First-principles data

Q: What does r²SCAN give for an ordered substitutional alloy with C occupying 1/8 of the Si sites in Si [Fd-3m, #227] (neutral Si7C supercell, space group P-43m, uniaxial tension along [111], all other stress components relaxed)?
A: The volume change (at 1% tensile strain) is 0.7 %, the volume change (at 2.5% tensile strain) is 1.7 %, the volume change (at 5% tensile strain) is 3.5 %, the volume change (at 7.5% tensile strain) is 5.3 %, the volume change (at 10% tensile strain) is 7.2 % and the volume change (at 11.8% tensile strain) is 8.7 %.

Q: What does r²SCAN give for GaAs [F-43m, #216] (under uniaxial compression along [100], all other stress components relaxed)?
A: The volume change (at 0.8% compressive strain) is -0.3 %, the volume change (at 2% compressive strain) is -0.8 %, the volume change (at 4% compressive strain) is -1.5 %, the volume change (at 6% compressive strain) is -2.2 %, the volume change (at 8% compressive strain) is -2.8 % and the volume change (at 10% compressive strain) is -3.4 %.